PET-OMat-S (machine-learned potential) gives Co4Ni (space group #71) ((100)-plane biaxial strain: +1.2%) an E(ε) − E(0) of 3.721 meV per atom and a half-trace of the in-plane stress tensor (compression negative) of 4.522 GPa.
r2SCAN+rVV10 gives TiV2S4Se2 (space group P-3m1) a net spin moment of 0.23 μB/atom.
GGA-PBEsol gives NaTlSeTe (space group #24) (at the lattice parameters of NaInSeTe) an average distance from each atom to its closest neighbor of 2.739 angstrom and an average distance from the Tl site to its 4 nearest neighbors of 2.735 angstrom.
MACE-MPA-0 (machine-learned potential) gives AlGaSSe2 (space group #9) a compression modulus of 26 GPa.